Computed values

When the reaction OH* + ethanedithiol → C2H5S2* + H2O (ethanedithiol = 1,2-ethanedithiol) on a-Al2O3 with an OH site density of 7.2 sites/nm² (in-plane cell area 1.11 nm², pressure of the gas 10 Pa) is calculated with transition-state theory on ωB97M-V//r²SCAN+rVV10 (remark: r2SCAN+rVV10 missed its lab check on sticking probabilities; one patch of a glass that a learned potential made; the slab has a lower form), the log₁₀ of the net reaction rate per surface site (s⁻¹) at 150 °C, side reactions ignored is 1.2, the log₁₀ of the net reaction rate per surface site (s⁻¹) at 250 °C, side reactions ignored is 0.5, the log₁₀ of the net reaction rate per surface site (s⁻¹) at 350 °C, side reactions ignored is 0.0 and the log₁₀ of the net reaction rate per surface site (s⁻¹) at 450 °C, side reactions ignored is -0.3.
When Sb/1T-PtSe2 monolayer with one upper-face Se monovacancy (one Sb atom, no substrate) (adsorption site on approach from below) is calculated with r²SCAN+rVV10 (remark: this method missed its lab check), the height above the mid-plane of the sheet is -2.49 Å.
When germanium at the Σ5 (310)[001] symmetric tilt grain boundary in bcc molybdenum (1 solute atom per 0.78 nm²) is calculated with RPBE (remark: only its sign in r2SCAN was checked against measurements), the effect of solute on work of separation, per solute atom, Rice-Wang (positive = cohesion-enhancing, negative = embrittling), without solute rearrangement to other surface sites is -1.47 eV.
When an individual iridium atom adsorbed on the (111) surface of copper under an equibiaxial compressive strain of 3% is calculated with DFT (PBEsol) (remark: the same calculation in r2SCAN+rVV10 missed its lab check on metal adatoms), the adatom binding energy relative to the free atom (negative = bound) is -4.919 eV.
When W at an interstitial site (W_i) in LiNbO3-type LiTaO3 is calculated with hybrid DFT (HSE06) (remark: a lower state may be missing; spin-orbit coupling matters here, and is left out; less sure for a partly filled d or f shell; the host's gap is unsure; the guest may have taken a host atom's site; this method missed its lab check), the trap level Et − Ev (+5/+4) is 3.39 eV, the trap depth Ec − Et (+5/+4) is 2.10 eV, the trap level Et − Ev (+4/+3) is 3.86 eV and the trap depth Ec − Et (+4/+3) is 1.63 eV.
When a 3-layer WS2 slab with the stacking sequence AbA BcB CaC (stacking order: bottom → top, anions: uppercase, doping: symmetric dual gate, carrier temperature: 300 K, geometry: fixed) is calculated with DFT (LDA) (remark: not checked against measurements; rough if the carriers fill a light pocket), the height of the Fermi level above the top of the valence band at 3×10¹³ holes per square centimeter is -99 meV, the height of the Fermi level above the top of the valence band at 1×10¹³ holes per square centimeter is -23 meV, the height of the Fermi level above the top of the valence band at 0.3×10¹³ holes per square centimeter is 20 meV, the electron chemical potential referenced to the conduction band minimum (CBM) at n2D = 0.3×10¹³ cm⁻² is -73 meV, the electron chemical potential referenced to the conduction band minimum (CBM) at n2D = 1×10¹³ cm⁻² is -39 meV and the electron chemical potential referenced to the conduction band minimum (CBM) at n2D = 3×10¹³ cm⁻² is -4 meV.
When the F⁻ + HfF2(NH3) dissociation channel of isolated HfF3(NH3)⁻ is calculated with ωB97M-V//ωB97X-D3(BJ) (remark: not checked against measurements; the spin-orbit correction may lower a closed shell slightly too much), the energy of dissociation at 0 K is 3.97 eV.
When the rutile phase of TiO2 ((100) film clamped to the lattice of SnO2, space group Pnn2, the ideal rutile cell's axes) is calculated with DFT (PBEsol) (remark: not checked against measurements), the lattice parameter a is 4.349 Å, the b-axis length is 4.769 Å, the unit-cell dimension c is 3.211 Å and the volume per f.u. is 33.30 Å³.
We ran harmonic transition-state theory on r²SCAN+rVV10//rev-vdW-DF2 on Ti(NH2)F2* → TiF2* + NH2* on N/Ti-terminated TiN(100) (remark: the same calculation in rev-vdW-DF2 missed its lab check on barriers) and found that its log10 of the forward rate coefficient in s⁻¹ at 200 °C is -1.9, its log10 of the forward rate coefficient in s⁻¹ at 300 °C is 0.7, its log10 of the forward rate coefficient in s⁻¹ at 400 °C is 2.5 and its log10 kb (s⁻¹ per site, unit coverages) at 300 °C is 9.4.
We ran DFT (r2SCAN) on an additional N atom in a-Ti37Al27C36 (in one cell, at the highest saddle of the easiest endless path, with nearby atoms Al 1.81, Al 1.85, Al 1.93, Ti 2.41 Å away) (remark: a learned potential made the glass) and found that its imaginary vibrational frequency of N in the fixed host (lowest of three modes) is 207 cm⁻¹, its rigid-host ν_vib(N) for the middle of the three modes is 452 1/cm and its frequency of the highest of three localized N vibrations with the host held fixed is 790 1/cm.
When SiMe3(OEt) adsorbed on hydroxylated anatase TiO2(001), with 4.7 terminal OH per nm² (non-dissociative adsorption, θ = 0.78 nm⁻²) is calculated with r²SCAN+rVV10 (remark: the real surface's reconstruction is left out), the adsorbate charge state from Bader charge analysis (net charge, electron gain negative) is 0.06 e and the adsorption-induced vacuum level shift is -0.49 eV.
We ran DD-r²SCAN on a N-vacancy complex (V_Si–N_Si) in diamond cubic Si (most stable geometry for each charge state) and found that its V_rel (q = 0) is -33.0 Å³, its lowest (most negative or least positive) strain derivative of the formation energy among defect orientations, (001) biaxial tension, q = 0 is 209 meV/%, its maximum dE_f/dε over defect orientations for biaxial tensile strain in the (001) plane, charge state 0 is 355 meV/%, its dE_f/dε for uniaxial stress ∥ [110] (ε > 0 in tension, q = 0, min. over orientations) is 17 meV/% and its dE_f/dε for uniaxial stress ∥ [110] (ε > 0 in tension, q = 0, max. over orientations) is 315 meV/%.
When the formation of Al(N(CH3)2)* and F* from Al(N(CH3)2)F* on the Al-terminated (110) facet of Al3Ta is calculated with r²SCAN+rVV10//rev-vdW-DF2 (remark: this method puts whole depositions too far uphill), the reaction energy at infinite separation of the adsorbed species is 0.93 eV.
When a (001)-oriented SrMoO3/P4mm-BaTiO3/SrMoO3 heterostructure with SrO-terminated electrodes under short-circuit boundary conditions (tFE = 17 cation layers, TiO2-terminated, cubic perovskite SrMoO3 strained to the FE lattice, sharp interfaces, single domain) is calculated with TASK on r²SCAN+rVV10 geometries (remark: the same calculation in HSE06 missed its lab check; carriers spilled into the film in r2SCAN+rVV10, so barriers and fields reflect a pinned band edge, not the interface), the Φn (P pointing away from the interface) is 0.25 eV, the n-type Schottky barrier with polarisation pointing towards the interface is -0.32 eV, the hole barrier Φh at the interface with negative bound polarization charge is 2.36 eV and the hole SBH at the interface on the head side of the polarization vector is 2.92 eV.
When HfCp(NMe2)3 adsorbed on β-Si3N4(0001) with 6.0 NH2 and 6.0 NH per nm² (non-dissociative adsorption, θ = 0.67 nm⁻²) is calculated with RPBE-D3//r²SCAN+rVV10 (remark: not checked against measurements), the Ead (negative values indicate attraction to the surface) is -0.78 eV.
We ran harmonic transition-state theory on optB88-vdW//rev-vdW-DF2 on CH3CNCH(ads) → CH3CNC(ads) + H(ads) on Ni-terminated δ-Ni2Si(100) (axes b < a < c) (remark: the same calculation in rev-vdW-DF2 missed its lab check on barriers) and found that its log10 of the forward rate coefficient in s⁻¹ at 200 °C is 6.4, its log10 of the forward rate coefficient in s⁻¹ at 300 °C is 7.5, its log10 of the forward rate coefficient in s⁻¹ at 400 °C is 8.3 and its log10 kb (s⁻¹ per site, unit coverages) at 300 °C is 10.4.
We ran HSE06 on r²SCAN geometries on an O atom (bonded to 1 In, 1 Ga and 2 Zn at 1.84 to 2.38 Å) in amorphous In-Ga-Zn-O (In:Ga:Zn = 2:1:1) (non-defective cell, melt-quench realization 4) (remark: such values missed their lab check; a learned potential made the glass) and found that its ¹⁷O quadrupole coupling constant (C_Q) is 2.29 MHz.
We ran PBE0-D3(BJ) on r²SCAN+rVV10 geometries on one He atom in a-SiO2 (bottleneck of one cell, ring = 9 Si + 9 O, d(bottleneck center–nearest atom) = 2.63 Å in the unperturbed host, guest–host d_min = 2.66 Å for He···O) (remark: not checked against measurements; a learned potential made the glass) and found that its permeation barrier (highest point on the lowest-barrier path through the glass, relative to the free gas) is 0.00 eV and its diffusion barrier (highest point on the lowest-barrier path through the glass, relative to the lowest-energy site) is 0.04 eV.
We ran rev-vdW-DF2//r²SCAN+rVV10 on clean beta-phase Ga2O3(010) substrate after SiCl4 adsorption (coverage 0.73 per nm², reacted: split into SiCl2 (on O) and 2 × Cl (on Ga), 2 Si-Cl bonds opened) (remark: not checked against measurements; the surface is metastable, as it has a lower form; other products may be lower) and found that its reactive adsorption energy relative to the gas-phase molecule (negative = exothermic) is -4.58 eV.
When an O atom (bonded to 2 In and 1 Ga; 2.24 Å from the defect) at an O vacancy holding one H (charge +1; as H on metal; the missing O was bonded to 2 In, 1 Ga and 1 Zn; nearest metals Ga at 1.8 Å, In at 2.1 Å, Zn at 2.5 Å, In at 2.5 Å and In at 3.6 Å) in amorphous In-Ga-Zn-O (In:Ga:Zn = 2:3:1) is calculated with LAK on r²SCAN geometries (remark: such values missed their lab check; a learned potential made the glass), the ¹⁷O quadrupole coupling constant (C_Q) is 5.20 MHz.
We ran r²SCAN+rVV10 on a shorted capacitor of polar (Pca21) ZrO2 (001) between Ta(110) electrodes (8 cation planes thick, bcc Ta strained to fit the film, abrupt single-domain model, polarization counted from cubic fluorite) (remark: this method missed its lab check; includes any change in the interface's bonding) and found that its ΔΦB for electrons (P away from electrode − P toward electrode) is -0.21 eV, its ferroelectric modulation of the electron barrier height after scaling to a thick film (polarisation away from minus towards the electrode) is -0.20 eV and its effective screening length of the metal–ferroelectric interface is -0.016 Å.
We ran RPBE//rev-vdW-DF2 on Al(CH3)(ads) on Ni(111) (slab cell with a surface area of 0.85 nm²) (remark: not checked against measurements; at best metastable in rev-vdW-DF2; lies above a mixture of thinner and denser layers in rev-vdW-DF2) and found that its E_f per adsorbate at 11.8 nm⁻² (average, referenced to Al(s), CH4(g) and H2(g)) is 0.71 eV.
We ran ωB97M-V/SMD//B3LYP-D4 on Si-Ge bond breaking by OH⁻(aq) in SiGe modeled as a SiH(OH)2-GeH3 cluster (3 added explicit waters, c(etchant) = 1 mol/L, along the associative path) (remark: this method missed its lab check; ωB97M-V's barriers for Ge and SiGe are far above those from measured etch rates) and found that its Gibbs free energy barrier at 25 °C (largest rise from the reactants or any preceding minimum) is 45.3 kJ/mol, its log10 k (Eyring, per bond, k in s⁻¹, 25 °C, 1 M etchant) is 4.9 and its log_10 of the second-order transition-state theory rate constant per bond in M⁻¹ s⁻¹ (25 °C, dilute limit) is 6.6.
We ran TASK on r²SCAN geometries on bulk InP (F-43m) in which 1.56% of the phosphorus sites are occupied by silicon (impurity density 3.1×10²⁰ cm⁻³) (periodic dopant array, charge state q = 0, cell fixed to the undoped r2SCAN+rVV10 lattice, no SOC) (remark: the same calculation in HSE06 missed its lab check) and found that its absorption-edge blueshift of the pristine host in the rigid-band approximation (RBA) at equivalent hole doping is 0.213 eV, its optical effective mass of the undoped host at the same hole concentration in the rigid-band approximation is 0.487 m_e and its bare plasma frequency ωp of the pristine host under rigid-band p-type doping to the same carrier density is 0.932 eV.